Simulation summary

B2GP-PLYP-D3(BJ)//ωB97X-D3(BJ) run on the gas-phase ion-pair formation e⁻ + Si3Cl8 → SiCl3SiClSiCl3⁺ (rearranged) + Cl⁻ + e⁻, parent molecule: octachlorotrisilane (remark: not checked against measurements) finished: thermochemical threshold at 0 K = 8.43 eV
B2GP-PLYP-D3(BJ)//ωB97X-D3(BJ) run on electron-impact fragmentation of CF2Cl gas into the cation CF2⁺ and the atomic anion Cl⁻ (remark: not checked against measurements) finished: thermochemical threshold at 0 K = 9.83 eV
B2GP-PLYP-D3(BJ)//ωB97X-D3(BJ) run on electron-induced dipolar dissociation (DD) of an isolated Be(OH) molecule into Be⁺ and [OH]⁻ (remark: not checked against measurements) finished: thermochemical threshold at 0 K = 11.88 eV
B2GP-PLYP-D3(BJ)//ωB97X-D3(BJ) run on SbClBr⁻ + Cl dissociation channel of electron attachment to an isolated SbCl2Br molecule (remark: not checked against measurements; a ground state's spin is unsure) finished: thermochemical threshold at 0 K = 1.39 eV
r2SCAN-D4//ωB97X-D3(BJ) run on the gas-phase dissociative ionization e⁻ + WCl5(OH) → WCl5 + OH⁺ + 2 e⁻ (remark: not checked against measurements) finished: thermochemical threshold at 0 K = 16.11 eV
B2GP-PLYP-D3(BJ)//ωB97X-D3(BJ) run on gas-phase ion-pair formation e⁻ + Ru(MeCp)(dmpd) → Ru(dmpd)⁺ + MeCp⁻ + e⁻, dmpd: 2,4-dimethylpentadienyl (remark: not checked against measurements) finished: thermochemical threshold at 0 K = 9.54 eV
PBE0-D3(BJ)//ωB97X-D3(BJ) run on the gas-phase dissociative ionization e⁻ + GeHI3 → GeHI2⁺ + I + 2 e⁻ (remark: not checked against measurements) finished: thermochemical threshold at 0 K = 10.15 eV
B2GP-PLYP-D3(BJ)//ωB97X-D3(BJ) run on electron-impact cracking of NiHF gas to NiF⁺ + H + 2e⁻ (remark: not checked against measurements) finished: thermochemical threshold at 0 K = 11.96 eV
r2SCAN-D4//ωB97X-D3(BJ) run on gas-phase dissociative electron attachment e⁻ + Sn(OtBu)3 → Sn(OtBu)2 + OtBu⁻ (remark: not checked against measurements) finished: thermochemical threshold at 0 K = -0.20 eV
PBE0-D3(BJ)//ωB97X-D3(BJ) run on electron-impact cracking of SnF3(NH2) gas to SnF2(NH2)⁺ + F + 2e⁻ (remark: not checked against measurements; a structure keeps a stray imaginary mode) finished: thermochemical threshold at 0 K = 13.29 eV
PBE0-D3(BJ)//ωB97X-D3(BJ) run on the gas-phase ion-pair formation e⁻ + AsH2(vinyl) → AsH(vinyl)⁺ + H⁻ + e⁻ (remark: not checked against measurements) finished: thermochemical threshold at 0 K = 10.43 eV
ωB97M-V//ωB97X-D3(BJ) run on the gas-phase dissociative ionization e⁻ + W(C2H4)(CO)4 → W(CO)4 + C2H4⁺ + 2 e⁻ (remark: not checked against measurements) finished: thermochemical threshold at 0 K = 12.01 eV